WTiO4 in Pnc2 | RPBE | formation energy from the elements -2.26 eV atom⁻¹
Ta2O5 in Cmmm, orthorhombic | DFT-LDA (remark: doubtful: it includes the strain energy of another functional's geometry) | formation energy from the elements -3.17 eV atom⁻¹; vs experiment: Ta2O5 (phase not stated): formation enthalpy -489 kcal/mol (298 K)
ordered In0.5Ga1.5O3 in Cm, monoclinic | SevenNet-l3i5 (machine-learned potential) | formation energy from the elements -1.70 eV atom⁻¹
ordered In0.5Ga0.5Bi in P3m1, trigonal | DFT (r2SCAN) | formation energy from the elements -0.01 eV atom⁻¹